Sn$_3$Se$_5$S, freestanding sheet, biaxial in-plane strain ε = +3% | GGA-PBEsol (remark: doubtful) | electron affinity 5.4 eV
Mg3HgO4 (P2/m) | GGA-PBE | ⟨d$_{NN}$⟩ (Hg site, 6-fold coordination) 2.344 Å
ordered Hf$_{0.25}$Ti$_{0.75}$ (Imm2), uniaxial [100] strain of -2.4% | GGA-PBEsol | distance from titanium to the furthest atom in its first coordination sphere 3.011 Å | mean lateral strain ε$_{lat}$ 0.752 %
ordered HgS$_{0.5}$Se$_{0.5}$ (P3m1), (0001)-plane biaxial strain: -1% | Stillinger-Weber (force field) | average volume per atom 26 Å³/atom
CdO, freestanding sheet, biaxial in-plane strain ε = +1.2% | HSE06 hybrid DFT | valence band maximum below the vacuum level 5.0 eV
KLaZr$_2$O$_6$ (P4/mmm) | r2SCAN meta-GGA | calculated E$_{gap}$ 3.6 eV
Sr$_3$PbF$_8$ (Cmmm) | GGA-PBE | theoretical density 5.053 g/cm³ | mean NN distance 2.539 Å | unit cell dimension a 8.327 Å | b 11.78 Å | c-axis length 4.166 Å | ⟨d$_{NN}$⟩ (Sr site, 8-fold coordination) 2.542 Å
InAl2N3 (Cmc21), -1.5% uniaxial strain along [001] | GGA-PBEsol | strain-induced change in total energy 1.898 meV per atom | uniaxial stress (tension positive) -3.317 GPa
WMoO6 (P4mm) | r2SCAN meta-GGA (remark: doubtful) | m$_h$* (harmonic average over directions) 1.598 m_0
tetrataenite (NiFe), under 9 GPa | GGA-PBEsol | relative volume change -3.866 %
CdIn2Ge2 (I41/amd) | WC (remark: doubtful: it relaxed to a cell whose proportions differ from the given one's by over 8%) | average volume per atom 24 Å³/atom
B2 ScCd (Pm-3m) | GGA-PBEsol | theoretical density 6.202 g/cm³ | mean NN distance 3.014 Å | unit cell dimension a 3.480 Å | ⟨d$_{NN}$⟩ (Cd site, 8-fold coordination) 3.014 Å [experiment: a = 3.513 Å (CsCl type, 298 K)]
Ni$_3$AgBi (P$\bar{6}$m2) | MACE-MPA-0 (machine-learned potential) | ΔE$_f$ 0.3 eV per atom
BeZnS$_2$ (R3m), +3% equibiaxial strain in (0001), other strain components zero | AM05 | m$_h$* (harmonic average over directions) 0.483 m_0 | strain-induced change in total energy 17.66 meV per atom | mean in-plane stress σ$_∥$ (positive = tensile) 5.286 GPa
FeCoB (Ima2), (001)-plane biaxial strain: -1.5% | GGA-PBEsol | unit cell dimension a 4.086 Å | b 4.901 Å | c-axis length 5.034 Å | theoretical density 8.276 g/cm³ | mean NN distance 2.091 Å | distance from boron to the closest atom in its first coordination shell 2.043 Å
Ta$_3$Co$_3$Ge$_2$Si (P$\bar{6}$) | PET-OMat-S (machine-learned potential) | ΔE$_f$ -0.4 eV per atom